{"compound": "gaseous WO(OMe)⁻", "system": "triplet, anion of: methoxooxotungsten", "method": "ωB97X-D3(BJ)", "remark": "a ground state's spin is unsure", "q_Hirshfeld(W) [e]": -0.17, "Hirshfeld (stockholder) charge of the terminal O directly attached to the central W [e]": -0.50, "total Hirshfeld charge of the OCH₃ ligand [e]": -0.33, "spin population (Hirshfeld) of the tungsten atom": 2.04, "Hirshfeld atomic spin population of the lone oxygen atom on the central tungsten": -0.04, "integrated spin density on the MeO moiety (Hirshfeld partitioning)": 0.00}
{"compound": "gaseous W(PF3)⁺", "system": "sextet, cation of: (trifluorophosphine)tungsten", "method": "ωB97X-D3(BJ)", "q_Hirshfeld(W) [e]": 0.62, "Hirshfeld charge on the PF3 ligand [e]": 0.38, "spin population (Hirshfeld) of the tungsten atom": 4.71, "Hirshfeld spin population on the trifluorophosphine ligand": 0.29}